First-principles data

Formula & Symmetry & Method & Permittivity at 633 nm (ε1) & Permittivity at 633 nm (ε2) \\
\hline
NH4InI3 & Pmm2 & r2SCAN+rVV10 & 3.4 & 0.45 \\
Pt2CuZn8 & Immm & r²SCAN & -13 & 16 \\
Pd3Ag3Au2 & Pmmm & r²SCAN & -6.8 & 15 \\
Zr8Ni3Au & C222 & r²SCAN & -9.4 & 21 \\
MgSc2S3 & Pnma & r²SCAN & -2.5 & 2.5 \\
MoGaAl & P1 & r²SCAN & 9.9 & 23 \\
Yb2Pd3AuSi4 & P-4m2 & r²SCAN & -6.8 & 12 \\
ZrCoAl5 & P4/mmm & r²SCAN & 3.2 & 17 \\
ScZnAlGe2 & P3m1 & r²SCAN & 8.2 & 18 \\
SrAu3Sn3 & Pmmn & r²SCAN & -8.6 & 25 \\
YRu6P4 & P-6m2 & r²SCAN & 6.2 & 22 \\
Sc3IrIn2Al3 & P-62m & r²SCAN & 3.8 & 20 \\
Ba2Au3ZnBi4 & P-4m2 & r2SCAN+rVV10 & 0.90 & 18 \\
ZnPt3O8 & R-3m & r2SCAN+rVV10 & 4.9 & 2.5 \\
LaAgSi2 & P21/m & r²SCAN & 4.4 & 23 \\
HfRh3Ge2 & P6_3/mmc & r²SCAN & 3.5 & 17 \\
Mg4AgGa5 & P4/mmm & r²SCAN & -13 & 13 \\
Y3MgZn4 & R-3m & r²SCAN & 0.87 & 20 \\
Sr2RhCu3As4 & P-4m2 & r²SCAN & -3.5 & 8.7 \\
Sc2Pt3 & Fdd2 & r²SCAN & 6.1 & 25 \\
AgIn4F12 & I4/mmm & r²SCAN & 0.32 & 0.22 \\
Ca2IrCuAl & Imm2 & r²SCAN & -0.84 & 12 \\
Pt2As & C2/m & r²SCAN & -5.5 & 19 \\
cubic Laves phase DyMn2 & - & r²SCAN & -2.7 & 16 \\